DFT results

| crystal | space group | case | functional | remark | result |
|---|---|---|---|---|---|
| tetragonal Ba2CuTeO6 | I4/mmm | Nb atom occupying a Te lattice site, on 1 of 4 sublattice sites | r²SCAN | - | net μ_spin per cell 5 μ_B; largest atomic spin magnetic moment 0.810 μ_B |
| WSTe | - | neutral vacancy on the W sublattice (12-fold site) in a sheet, 36 atoms per supercell, pure elements as reference | DFT-LDA | doubtful: it includes the strain energy of another functional's geometry | formation energy 4.17 eV |
| TiCr6P4 | P-6m2 | As substituting for P (6-fold site), 12.5% As | GGA-PBEsol | - | density of electronic states g(E) within roughly 0.4 eV on either side of the Fermi level 0.981 states/eV per atom |
| Sc4C2F3 | - | B substituting for C in a sheet, 1 in 8 | r2SCAN+D3(BJ)-ATM | - | density of electronic states g(E) within roughly 0.4 eV on either side of the Fermi level 0.260 states/eV per atom |